According to DFT-r2SCAN, zinc impurity at the CSL Σ3 (112)[1-10] symmetric tilt boundary in face-centred cubic iridium (one solute atom per 0.72 nm²) (remark: this method missed its lab check) has a solute segregation energy to the lowest-energy site from a substitutional site in bulk Ir (negative if bound) of -0.16 eV.